Simulation summary

crystal & space group & system & functional & result \\
\hline
A7 Sb & - & ε$_{biax}$ = +2.25% in the (0001) plane & PET-MAD-S 1.6 (machine-learned potential) & total energy per atom referenced to zero strain 7.416 meV atom⁻¹; mean in-plane stress (negative in compression) 1.652 GPa \\
PtPd2NiSi4 & Pm & -1.5% biaxial strain in the (001) plane & SevenNet-l3i5 (machine-learned potential) & total energy per atom referenced to zero strain 3.197 meV atom⁻¹; mean in-plane stress (negative in compression) -2.359 GPa \\
IrNi$_{3}$Ge$_{2}$Si$_{2}$ & Pm, No. 6 & ε$_{biax}$ = +4.5% in the (100) plane & PET-OMat-S (machine-learned potential) & total energy per atom referenced to zero strain 29.05 meV atom⁻¹; mean in-plane stress (negative in compression) 7.225 GPa \\
ZrTiN & Cmmm & -1% uniaxial strain along [010] & PET-OMAD-S (machine-learned potential) & total energy per atom referenced to zero strain 1.304 meV atom⁻¹; axial stress under uniaxial loading (tensile positive) -3.055 GPa \\
TaNbN$_{2}$ & P$\bar{6}$, No. 174 & ε = -4.5% along [0001], all other strain components zero & PET-OMAD-S (machine-learned potential) & total energy per atom referenced to zero strain 46.40 meV atom⁻¹; axial stress under uniaxial loading (tensile positive) -30.80 GPa \\
TiO$_{2}$ & Fd$\bar{3}$m, No. 227 & ε$_{biax}$ = -0.75% in the (110) plane & DFT-PBEsol & total energy per atom referenced to zero strain 0.841 meV atom⁻¹; mean in-plane stress (negative in compression) -0.668 GPa \\
WAlN2 & P3m1 & +3% biaxial strain in the (0001) plane, other dimensions held & SevenNet-0 (machine-learned potential) & total energy per atom referenced to zero strain 23.23 meV atom⁻¹; mean in-plane stress (negative in compression) 10.28 GPa \\
La$_{2}$YLuO$_{6}$ & P3m1, No. 156 & ε$_{biax}$ = -2.25% in the (0001) plane & MACE-MPA-0 (machine-learned potential) & total energy per atom referenced to zero strain 11.82 meV atom⁻¹; mean in-plane stress (negative in compression) -5.834 GPa \\
TaNb$_{2}$VO$_{10}$ & Pm, No. 6 & -0.75% uniaxial strain parallel to [100] & r2SCAN+D3(BJ) & total energy per atom referenced to zero strain 0.357 meV atom⁻¹; axial stress under uniaxial loading (tensile positive) -1.357 GPa \\
NaLiSb$_{2}$Se$_{4}$ & Pmm2, No. 25 & -1% uniaxial strain parallel to [001] & DFT-PBE & total energy per atom referenced to zero strain 0.211 meV atom⁻¹; axial stress under uniaxial loading (tensile positive) -0.275 GPa \\
NbMoCN & P3m1 & +2.4% biaxial strain in the (0001) plane, other dimensions held & PET-MAD-S 1.6 (machine-learned potential) & total energy per atom referenced to zero strain 25.60 meV atom⁻¹; mean in-plane stress (negative in compression) 15.07 GPa \\
Na$_{3}$VO$_{4}$ & I$\bar{4}$2m, No. 121 & ε$_{biax}$ = +0.8% in the (001) plane & SevenNet-l3i5 (machine-learned potential) & total energy per atom referenced to zero strain 0.278 meV atom⁻¹; mean in-plane stress (negative in compression) 0.351 GPa \\
ScInAlN$_{3}$ & P3m1, No. 156 & ε$_{biax}$ = -1% in the (0001) plane & DFT-PBEsol & total energy per atom referenced to zero strain 3.553 meV atom⁻¹; mean in-plane stress (negative in compression) -5.142 GPa \\
NaLaZn2Cd2P4 & Pm & +3% uniaxial strain along [010], other dimensions held & CHGNet 0.3.0 (machine-learned potential) & total energy per atom referenced to zero strain 4.864 meV atom⁻¹; axial stress under uniaxial loading (tensile positive) 2.280 GPa \\
SmOCl & P4/nmm & +1.6% biaxial strain in the (110) plane, other dimensions held & PET-OMat-S (machine-learned potential) & total energy per atom referenced to zero strain 4.834 meV atom⁻¹; mean in-plane stress (negative in compression) 2.526 GPa \\
Te$_{3}$MoO$_{12}$ & R$\bar{3}$, No. 148 & ε$_{biax}$ = +0.5% in the (0001) plane & PET-OMat-S (machine-learned potential) & total energy per atom referenced to zero strain 0.403 meV atom⁻¹; mean in-plane stress (negative in compression) 0.979 GPa \\